Task: estimate the r²SCAN-D4/SMD//B3LYP-D4 result for the cleavage of the Si–O bond by H2O2 (O–O bond retained) in water for the Si(OSiH3)3-OH cluster model of SiO2 (microsolvated by 3 extra waters, 1 mol/L etchant, associative route) (remark: this method missed its lab check).
Answer: Gibbs free energy of activation ΔG‡ at 25 °C for the greatest climb from the reactants or any previously reached minimum 74.5 kJ/mol and log10(k_Eyring/s⁻¹) per bond at 25 °C with 1 mol/L etchant -0.3

Task: estimate the ωB97M-V//r²SCAN+rVV10 with a CCSD(T) cluster correction result for the etch step (*Si)2(*SiH)Si(OH) + H2O(g) + H2O(g) → (*Si)(*SiH)Si(OH)2 + *SiH + H2O(g) (H2O breaking the Si-Si back bond, with a second H2O as the proton's relay) on Si(100)-(2×1) with one OH and one H on each dimer, all OH on the same side of the dimer row (surface unit cell of 1.18 nm²) (remark: r2SCAN+rVV10 missed its lab check on barriers; a higher saddle may lie on the way).
Answer: activation energy from the adsorbed state 1.93 eV, energy of the transition state relative to the isolated reactants 0.73 eV and backward barrier from the adsorbed product state 1.65 eV

Q: What does harmonic transition-state theory on r²SCAN+rVV10//rev-vdW-DF2 give for the surface reaction CH3C(CH2)(O)C(CH2)CH2_ads → CH3C(CH2)(O)C(CH)CH2_ads + H_ads on single-crystal Ru(10-11) (remark: the same calculation in rev-vdW-DF2 missed its lab check on barriers)?
A: The log10(kf/s⁻¹) at 200 °C is 8.3, the log10(kf/s⁻¹) at 300 °C is 9.2, the log10(kf/s⁻¹) at 400 °C is 9.8 and the log10 of the reverse reaction rate per site in s⁻¹ at unit coverages and 300 °C is 5.1.

Q: What does r²SCAN+rVV10//rev-vdW-DF2 give for RhCp(CO)2 adsorbed on Rh(111) (remark: the same calculation in rev-vdW-DF2 missed its lab check on binding energies; the slab's lower magnetic state isn't used)?
A: The Gibbs free energy change on adsorption (harmonic) at 200 °C and 10 Pa is -2.24 eV, the Gibbs free energy change on adsorption (harmonic) at 300 °C and 10 Pa is -1.95 eV and the Gibbs free energy change on adsorption (harmonic) at 400 °C and 10 Pa is -1.67 eV.

Q: What does dielectric-dependent range-separated hybrid r²SCAN give for interstitial O inside the layer in free-standing monolayer BiOCl (remark: the same atoms are lower as another defect; one charge is never the lowest in HSE06 (negative U); a charge is only barely stable; such values missed their lab check)?
A: The trap level Et − Ev (2+/1+) is 1.11 eV, the trap depth Ec − Et (2+/1+) is 3.82 eV, the position of the +2/+1 defect transition level relative to E_vac is -7.70 eV, the trap level Et − Ev (1+/0) is 1.20 eV, the trap depth Ec − Et (1+/0) is 3.73 eV and the position of the +1/0 defect transition level relative to E_vac is -7.61 eV.

Q: What does transition-state theory on rev-vdW-DF2//r²SCAN+rVV10 give for the reaction MoCp2H2 → MoH(C5H5)2* + H* (MoCp2H2 = bis(cyclopentadienyl)dihydridomolybdenum) on bare (001) face of TiSi2 in the C54 structure (Strukturbericht notation) (1.57 nm² supercell, gas pressure 10 Pa) (remark: this method missed its lab check on sticking probabilities; a higher saddle may lie on the way; a structure isn't fully relaxed; the slab has a lower form)?
A: The log10 of the rate constant of the reverse reaction in s⁻¹ at 250 °C is 9.6.

Task: estimate the B3LYP-D4/C-PCM with no outer waters result for [Mn(HO2)2(H2O)4]⁺ in aqueous solution (octahedral, quintet, ligand bound by 2 O, protonated at O ×2; ligand, in any protonation state: peroxide).
Answer: length of the manganese–oxygen bond to the ligand 1.887 Å, shortest Mn–O(water) distance 2.057 Å and max. manganese–water bond length r(Mn–Ow) 2.268 Å

Task: estimate the DD-PBE0 on HSE06 geometries result for an antimony-on-nitrogen substitution in wurtzite GaN (charge +2, spin 1, about C1 symmetry, nucleus: N with 4 Ga at 1.90 to 1.98 Å, 3.25 Å from the atom with the most spin, mean of 2 alike) (remark: the ground state is unsure).
Answer: isotropic hyperfine parameter A_iso of ¹⁴N 5.25 MHz, dipolar hyperfine coupling T of ¹⁴N (A∥ = A_iso + 2T) 2.52 MHz, ¹⁴N nuclear quadrupole coupling constant 0.53 MHz and spin density integrated over the atom's Voronoi cell 0.096 electrons

Q: What does PBEsol on r²SCAN+rVV10 geometries give for a T-phase (P42/nmc) HfO2 (101) film with 6 layers of metal ions and vacuum on both sides (indexed on a 3.6 × 3.6 × 5.2 Å cell, bare, doped with 1 Ti for Hf per 45 Å² cell, dopants in the second cation layer) (remark: not checked against measurements; the doped film is only metastable)?
A: The E_sol vs. TiO2 (rutile, consumed) and HfO2 (monoclinic, released) is 0.080 eV per Ti and the change in the vacuum level difference across the slab relative to the undoped slab (surface closer to the dopants minus surface farther away) is -0.01 eV.

Task: estimate the ωB97M-V without VV10//ωB97X-D3(BJ) result for gaseous Co(MeCp)(CO) (name: carbonyl(methylcyclopentadienyl)cobalt) (remark: not checked against measurements).
Answer: mean static electronic polarisability 16.2 Å3

Task: estimate the r²SCAN+rVV10 result for one Pd atom on free-standing pristine monolayer 1H-MoS2, at 6% biaxial tension (remark: this method missed its lab check).
Answer: −ΔE_ads at the most stable site, relative to the free atom 3.00 eV, energy at the penetration transition state, referenced to the free atom -0.78 eV, energy of the Pd atom at its global minimum site, bulk Pd as reference 1.44 eV and energy at the through-sheet saddle point with respect to bulk palladium 3.66 eV

Q: What does LAK + Boltzmann transport give for CsCl-type RuAl(110) with one F adatom per surface cell (surface area per cell: 101 Å²) (remark: the same calculation in r2SCAN missed its lab check on pure metals)?
A: The diffuse scattering fraction 1 - p (0 for specular scattering) is 0.559, the dρ/d(1/t) per surface in the thick-film limit, averaged over transport directions is 6.12 μΩ cm nm, the resistivity size-effect coefficient per surface, Δρ × t, thick-film limit, transport along [001] is 2.07 μΩ cm nm, the resistivity size-effect coefficient per surface, Δρ × t, thick-film limit, transport along [1-10] is 10.18 μΩ cm nm, the diffuse scattering cross-section per defect, σ_diff is 15.2 Å² and the resistivity-thickness product increment from surface defects, per unit areal density (1 nm⁻²), referenced to the clean surface is 1.66 μΩ cm nm.

Task: estimate the HSE06 hybrid DFT result for a boron-on-dysprosium substitution in C-type Dy2O3 (8a site, CN = 6 (O), d_avg = 2.28 Å).
Answer: zero-phonon energy for electron capture at a centre of charge +1 4.51 eV, reorganization energy for electron capture by the q = +1 defect 1.23 eV, average vibrational quantum for electron capture by a centre of charge +1 44 meV, lower bound on the electron–phonon coupling strength (Huang–Rhys S) for electron capture at defect charge +1 27.8, configuration-coordinate crossing-point barrier for electron capture by the +1 charge state 2.18 eV and luminescence band maximum for radiative capture of an electron by the defect with charge +1 3.28 eV

Q: What does LAK on r²SCAN geometries give for InGaZnO4 in the R3m structure with 11.1% Ce occupancy of the Ga positions (dopant density 1.4×10²¹ cm⁻³) (crystal with separate Ga and Zn layers, neutral dopants in a periodic supercell, undoped r2SCAN lattice parameters, without SOC) (remark: not checked against measurements; dopant states pin the Fermi level, so the carrier count is an estimate)?
A: The EF − EC (rigid-band approximation, undoped host at the same electron concentration) is 0.546 eV and the Fermi-level DOS of the undoped crystal in the rigid-band approximation (RBA) at the same electron density n is 8.6e+20 per eV per cm³.

Task: estimate the r²SCAN+rVV10 result for the band of the wag of PH2 bonded to Ge (one mode per cell) at the reacting site after the step PH3(g) → PH2* + H* (at two bonded surface atoms (bare Ge and bare Ge)) on otherwise H-terminated Ge(110) (1.4 nm² supercell) (remark: the product may have lower forms).
Answer: wave number (harmonic) 624 cm-1 and harmonic wavenumber ν̃ of the deuterated analogue (D instead of H) 462 cm-1

Q: What does B3LYP-D4/C-PCM give for the third transition state in the aqueous cleavage of the Si-Ge bond of Si(GeH3)(OH)2-GeH3 (a cluster model of SiGe) by two HF (3 further explicit waters, etchant at 1 mol/L, its parts already together, associative path; at this point: 2 H transfers)?
A: The Si–Ge(leaving group) distance is 4.125 Å and the absolute value of the imaginary frequency is 1071 cm-1.

Q: What does ωB97M-V//r²SCAN+rVV10 give for ZnCl2 adsorbed on OH-terminated amorphous InGaZnO4 (6.9 OH nm⁻²) (coverage 0.86 × 10¹⁴ cm⁻², molecular state) (remark: not checked against measurements; one small patch, and a learned potential made the glass; the surface is metastable, as it has a lower form; a bond of the surface opens)?
A: The ΔE_ads (negative means binding) is -2.13 eV.

Task: estimate the scalar-relativistic r²SCAN result for a neutral Cr atom interacting with a neutral Ru atom in vacuum (lowest-energy state found, classical scattering from the repulsive branch, as a function of c.m. collision energy) (remark: not checked against measurements).
Answer: MTCS at 100 eV 3.58 Å², MTCS at 300 eV 2.34 Å², MTCS at 1000 eV 1.35 Å² and MTCS at 3000 eV 0.708 Å²

Q: What does r2SCAN meta-GGA give for an O atom (bonded to 1 Ga and 2 Zn; 3.37 Å from the defect) at interstitial H (charge -1; as H on metal; nearest metals Ga at 1.7 Å, Zn at 1.8 Å, Zn at 2.7 Å, Ga at 3.0 Å and Ga at 3.1 Å) in amorphous In-Ga-Zn oxide (In:Ga:Zn = 2:2:1) (remark: not checked against measurements; a learned potential made the glass; usually not the lowest form at this charge; without the cell's charged background, about 0.2 eV higher per unit of positive charge; with the core hole its sign may differ)?
A: The initial-state O 1s core-level binding energy shift relative to the O average in the defect-free film is -0.47 eV and the initial-state ΔBE(O 1s) vs. the same atom without the defect is 0.00 eV.

Task: estimate the PBE0-D3(BJ)/SMD//B3LYP-D4 result for the aqueous cleavage of the Si-O bond of Si(CH3)3-OSiH3 (a cluster model of a low-k organosilicate) by water (helped by ethylenediamine) (3 further explicit waters, etchant at 1 mol/L, associative path) (remark: this method missed its lab check).
Answer: ΔG of the reactant complex vs. separated reactants (25 °C) 22.0 kJ/mol, first transition-state free energy with respect to infinitely separated reactants (silicon–oxygen bond formation and hydrogen transfer, 25 °C) 90.7 kJ/mol, ΔG(INT) vs. separated reactants (adduct, 25 °C) 85.9 kJ/mol, Gibbs free energy change ΔG on going from the separated reactants to the second TS (Si–O scission) at 25 °C 88.6 kJ/mol and ΔG of the product complex vs. separated reactants (25 °C) 20.5 kJ/mol

Q: What does LAK on r²SCAN geometries give for an In atom (neighbours O at 2.11, 2.11, 2.19, 2.23 and 2.32 Å; nearest metal Zn at 2.95 Å; 2.37 Å from the defect) at an O vacancy (charge +1; the missing O was bonded to 3 In and 1 Zn; nearest metals In at 2.0 Å, Zn at 2.0 Å, In at 2.4 Å, In at 2.8 Å and Zn at 3.7 Å) in amorphous oxide with a metal composition of In:Ga:Zn = 1:1:2 (remark: not checked against measurements; a learned potential made the glass; the isotropic part lacks core polarization; this form is never the stable one in HSE06)?
A: The isotropic hyperfine constant A_iso of ¹¹⁵In is 252 MHz, the ¹¹⁵In hyperfine coupling tensor principal component (smallest in magnitude) is 239 MHz, the principal value of A(¹¹⁵In) with the second-largest magnitude is 241 MHz and the principal ¹¹⁵In hyperfine coupling constant of greatest magnitude is 277 MHz.

Task: estimate the RPBE ΔSCF on r²SCAN+rVV10 geometries result for a surface Ti atom (bonded to 6 N; 3.6 Å below the surface's top heavy atom; one of 12 alike) of TiN(111) with a complete O monolayer at the would-be N positions and 1/3 ML of H bound to O (remark: its lab check passed, but had no case like this; an idealized termination).
Answer: XPS chemical shift of Ti 2p3/2 from the substrate component -0.11 eV

Q: What does DD-PBE0 + transition-state theory with r²SCAN prefactors give for vacant O site in amorphous In–Ga–Zn oxide (In:Ga:Zn = 1:3:2) (sample #7, 168 atoms) (remark: a learned potential made the glass; not checked against measurements)?
A: The log D (base 10, D in cm²/s) for the +2 charge state at 100 °C is -19.9, the log D (base 10, D in cm²/s) for the +2 charge state at 200 °C is -15.9, the log D (base 10, D in cm²/s) for the +2 charge state at 300 °C is -13.3 and the log D (base 10, D in cm²/s) for the +2 charge state at 400 °C is -11.5.

Q: What does LC-ωPBE-D3(BJ)/SMD//B3LYP-D4 give for the conversion of Si(CH3)3(OCH2CH3) and H2O to CH3CH2OH and Si(OH)(CH3)3 in an aqueous medium (1 M in pure H2O, no dissociation, no explicit solvent waters) (remark: checked against only a few measurements)?
A: The ΔrG(25 °C) is -8.6 kJ/mol.